Calculated properties

formula & space group & case & theory & remark & result \\
\hline
Co2NiW & No. 119 & - & PBEsol+DMFT & - & largest lasting magnetic moment of any d shell in the paramagnetic regime 0.401 μ_B; highest instantaneous on-site magnetic moment of the d electrons 1.488 μ_B \\
CrCu2Se4 & No. 111 & two-dimensional crystal, 1-layer-thick film & PBEsol+DMFT & - & largest lasting magnetic moment of any d shell in the paramagnetic regime 0.146 μ_B; highest instantaneous on-site magnetic moment of the d electrons 1.904 μ_B \\
Al7Co2Fe2 & No. 12 & (010) slab, 7.4 Å thin film & PBEsol+DMFT & - & largest lasting magnetic moment of any d shell in the paramagnetic regime 0.679 μ_B; highest instantaneous on-site magnetic moment of the d electrons 1.778 μ_B; ratio of the quasiparticle effective mass to the band mass 1.769 \\
edgarite (FeNb3S6) & - & - & PBEsol+DMFT & doubtful: the result may owe much to the strain of another method's geometry & largest lasting magnetic moment of any d shell in the paramagnetic regime 1.210 μ_B; highest instantaneous on-site magnetic moment of the d electrons 1.915 μ_B \\